Calculated properties

Formula	Space group	Case	Functional	Remark	Highest zone-center phonon [cm-1]
Ni3O4Sr	Cmmm, orthorhombic	-	DFT (PBEsol)	without LO-TO splitting	603
CoHf2	I4/mcm, tetragonal	-	PET-OMat-S (machine-learned potential)	without LO-TO splitting	205
Ta5Ti2W	P-4m2, tetragonal	-	DFT (PBEsol)	without LO-TO splitting	252
H5IrSr2	I4mm, tetragonal	-	MACE-MPA-0 (machine-learned potential)	without LO-TO splitting	1845
ordered Cs0.25Rb0.75Na0.5Li0.5Te	Fmm2, orthorhombic	-	PET-OMat-S (machine-learned potential)	without LO-TO splitting	247
MoNi5RuTa	Pmm2, orthorhombic	-	SevenNet-0 (machine-learned potential)	without LO-TO splitting	223
AuBr5C3ClN	P21/m, monoclinic	-	PET-OMAD-S+D3(BJ) (machine-learned potential)	without LO-TO splitting	2191
KLuTe2	P63/mmc, hexagonal	-	MACE-MPA-0 (machine-learned potential)	without LO-TO splitting	152
niobium disulfide	-	2D sheet, +2% in-plane uniaxial strain perpendicular to the shortest lattice vector, other dimensions fixed	GFN1-xTB (tight binding)	without LO-TO splitting	348
AlInO3	Pm-3m, cubic	-	DFT (PBEsol)	without LO-TO splitting	813
CoPTi	F-43m, cubic	-	DFT (LDA)	without LO-TO splitting	350
Ru3Ta8Zn	P4/mmm, tetragonal	-	hybrid DFT (HSE06)	without LO-TO splitting	217
InSbSe2	R3m, rhombohedral	-	rVV10	without LO-TO splitting	158
MgSn2Se3	Immm	-	PET-OMat-S (machine-learned potential)	without LO-TO splitting	202
BaO3Pd	P63/mmc, hexagonal	-	PET-OMat-S (machine-learned potential)	without LO-TO splitting	569
N4RuTi2W	P-6m2, hexagonal	-	DFT (PBEsol)	without LO-TO splitting	652